{"compound": "KInMoWO8", "space_group": "No. 156", "method": "PBEsol", "vt (polycrystal) [km/s]": 1.913, "Debye temperature derived from elastic moduli [K]": 242.8}
{"compound": "hafnium germanate (HfGeO4)", "space_group": "No. 18", "method": "PBEsol", "vt (polycrystal) [km/s]": 3.071, "Debye temperature derived from elastic moduli [K]": 465.7}
{"compound": "InCdBiBr4Cl2", "space_group": "No. 5", "method": "PET-OMAD-S (machine-learned potential)", "vt (polycrystal) [km/s]": 1.088, "Debye temperature derived from elastic moduli [K]": 113.2}
{"compound": "Mg2PbGePAs3", "space_group": "No. 1", "method": "HISS", "vt (polycrystal) [km/s]": 2.487, "Debye temperature derived from elastic moduli [K]": 279.9}
{"compound": "Sc2NiPtSb2", "space_group": "No. 115", "method": "PET-OMAD-S (machine-learned potential)", "vt (polycrystal) [km/s]": 2.683, "Debye temperature derived from elastic moduli [K]": 329.2}
{"compound": "NbMoPt6Zn4", "space_group": "No. 139", "method": "PET-MAD-S 1.6 (machine-learned potential)", "vt (polycrystal) [km/s]": 2.215, "Debye temperature derived from elastic moduli [K]": 301.2}
{"compound": "CdHg2ZnTeS3", "space_group": "No. 8", "method": "Stillinger-Weber (force field)", "vt (polycrystal) [km/s]": 2.025, "Debye temperature derived from elastic moduli [K]": 229.1}
{"compound": "ordered Ba0.5Sr0.5Si2", "space_group": "No. 20", "method": "PET-OMAD-S (machine-learned potential)", "vt (polycrystal) [km/s]": 2.900, "Debye temperature derived from elastic moduli [K]": 333.3}